At the r2SCAN level, an O atom (bonded to 2 In and 1 Zn; 3.95 Å from the defect) at interstitial H (charge -1; as a hydroxyl; nearest metals In at 2.4 Å, In at 2.5 Å, Zn at 2.6 Å, Zn at 2.8 Å and Ga at 3.1 Å) in underdense amorphous InGaZnO$_{4}$ of density 5.24 g/cm³ (remark: not checked against measurements; a learned potential made the glass; metals trap two of the electrons, and in HSE06 such forms are almost never as stable as charge +1; includes a lasting rearrangement of the glass; without the cell's charged background, about 0.2 eV higher per unit of positive charge; with the core hole its sign may differ) shows an initial-state O 1s binding energy relative to the average for oxygen in the defect-free film of -0.14 eV and an initial-state contribution to the O 1s binding energy shift, referenced to the same atom with no defect present of -0.35 eV.